formula & space group & case & theory & electron work function [eV] \\
\hline
Eu$_{3}$Al$_{2}$P$_{4}$ & C2/c, no. 15 & (001) surface, top layer a half-occupied layer of Eu, then Al & r2SCAN & 2.63 \\